compound; space group; method; remark; enthalpy of mixing ΔH_mix from the Cmc21 end members YBO2Se and YBO2S [meV/atom]
Y2B2O4SeS; Cm; LDA; doubtful: it includes the strain energy of another functional's geometry; 5.552